First-principles data

crystal, symmetry, system, method, result, experiment
NiVCl6, "P312, No. 149", -, r2SCAN+U, density 2.75 g/cm³; energy above competing phases 20 meV/atom, -
ScCrIrO6, P-31c, -, r2SCAN, density 6.52 g/cm³; energy above competing phases 63 meV/atom; cohesive energy 5.58 eV/atom; states at Fermi level 0.07 per eV per atom, -
LaPtAl, "P-62m, No. 189", -, r2SCAN, density 9.15 g/cm³; energy above competing phases 13 meV/atom; cohesive energy 5.51 eV/atom; states at Fermi level 0.64 per eV per atom, -
(C2H8N)2(Br2)Br2, Pbam, -, r2SCAN+D4, density 2.01 g/cm³; energy above competing phases 92 meV/atom, -
AmNiBN, P4/nmm, -, r2SCAN, density 11.31 g/cm³; energy above competing phases -43 meV/atom; cohesive energy 5.43 eV/atom; states at Fermi level 0.54 per eV per atom, -
CeNi5Ga3, Cmcm, -, r2SCAN, density 8.02 g/cm³; energy above competing phases 67 meV/atom; cohesive energy 4.36 eV/atom; states at Fermi level 0.62 per eV per atom, -
Re2Rh2IrAl4, "I4/mmm, No. 139", non-spin-polarized, r2SCAN, density 11.96 g/cm³; cohesive energy 6.12 eV/atom; states at Fermi level 0.35 per eV per atom, -
GdNiIr4, Cmmm, -, r2SCAN, density 16.58 g/cm³; energy above competing phases 41 meV/atom; cohesive energy 6.57 eV/atom; states at Fermi level 0.96 per eV per atom, -
TaNbS, "P4/nmm, No. 129", -, PBE, density 9.71 g/cm³; energy above competing phases 16 meV/atom; cohesive energy 6.72 eV/atom; states at Fermi level 0.70 per eV per atom, -
Cs6AuSbTe, "Imm2, No. 44", -, r2SCAN+rVV10, density 4.09 g/cm³; energy above competing phases 62 meV/atom; cohesive energy 2.22 eV/atom, -
ilmenite-type calcium metaplumbate, "R-3, No. 148", -, r2SCAN, density 6.78 g/cm³; energy above competing phases -20 meV/atom; cohesive energy 4.65 eV/atom, -
Ag2CuNbSe4, "I222, No. 23", -, vdW-DF-cx, density 6.32 g/cm³; energy above competing phases 52 meV/atom, -
Tl3ScF6, "C2/c, No. 15", -, r2SCAN, density 6.84 g/cm³; energy above competing phases -6 meV/atom; cohesive energy 4.43 eV/atom, -
ScPt2In, Fm-3m, -, PBE, density 12.71 g/cm³; cohesive energy 5.28 eV/atom; states at Fermi level 0.47 per eV per atom, -
Li3Mn2Fe3O8, "P1, No. 1", -, r2SCAN, density 3.87 g/cm³; cohesive energy 4.91 eV/atom, -
V6GeSb, "Pm-3, No. 200", -, r2SCAN, density 7.39 g/cm³; energy above competing phases 16 meV/atom; cohesive energy 4.62 eV/atom; states at Fermi level 1.01 per eV per atom, -
La2ZnAlI, "P63mc, No. 186", -, PBE, density 5.64 g/cm³; energy above competing phases 3 meV/atom; cohesive energy 3.61 eV/atom; states at Fermi level 0.86 per eV per atom, -
Fe3Sn2Sb, "P6/mmm, No. 191", -, PBE, density 7.99 g/cm³; cohesive energy 3.92 eV/atom; states at Fermi level 0.69 per eV per atom, -
KVTcO5, "P21/m, No. 11", -, r2SCAN+U, density 3.88 g/cm³; energy above competing phases 10 meV/atom, -
antimony sulfide, "Cm, No. 8", -, r2SCAN+rVV10, density 4.29 g/cm³; energy above competing phases 35 meV/atom; cohesive energy 3.25 eV/atom, "Sb2S3 (Pnma): cohesive energy = 3.12 eV per atom (heats of formation); Sb2S3 (black, Pnma): density = 4.6 g/cm³ (298 K)"
sodium manganate, "Cmcm, No. 63", -, r2SCAN+U, density 2.91 g/cm³; energy above competing phases 63 meV/atom, -
Rh3Pd3Sn2Ge, P-62m, -, r2SCAN, density 10.75 g/cm³; cohesive energy 4.76 eV/atom; states at Fermi level 0.59 per eV per atom, -
Ba4(Se2)(SeH)2F4, "I4/mmm, No. 139", -, r2SCAN+rVV10, density 4.92 g/cm³; energy above competing phases 27 meV/atom; cohesive energy 4.50 eV/atom, -
lithium iron(III) oxide, "P-6m2, No. 187", -, r2SCAN+U, density 3.94 g/cm³; energy above competing phases 71 meV/atom, "LiFeO2 (cubic, Fm-3m): density = 4.368 g/cm³ (single crystal)"
Li2BaSi2O6, P21, -, r2SCAN, density 3.55 g/cm³; energy above competing phases 39 meV/atom; cohesive energy 5.80 eV/atom, -
In4SiS4, "P-421c, No. 114", -, PBE, density 3.81 g/cm³; energy above competing phases 50 meV/atom; cohesive energy 3.32 eV/atom, -
magnesium cyanamide, "P42/mmc, No. 131", -, PBE, density 1.27 g/cm³; cohesive energy 5.50 eV/atom, -
MnFe2TcO6, "R3, No. 146", -, r2SCAN+U, density 5.63 g/cm³; energy above competing phases 26 meV/atom, -
angelellite (Fe4O3(AsO4)2), "P-1, No. 2", -, r2SCAN, density 4.82 g/cm³; energy above competing phases 4 meV/atom; cohesive energy 4.80 eV/atom, density = 4.87 g/cm³ (angelellite)
LaEuAlO4, I4mm, -, r2SCAN, density 7.22 g/cm³; energy above competing phases 6 meV/atom; cohesive energy 6.45 eV/atom, -
CePt, "Cmcm, No. 63", -, PBE, density 11.75 g/cm³; energy above competing phases -75 meV/atom; cohesive energy 6.02 eV/atom; states at Fermi level 2.79 per eV per atom, -
D03 V3Al, -, -, r2SCAN, density 5.25 g/cm³; energy above competing phases -102 meV/atom; cohesive energy 4.68 eV/atom, -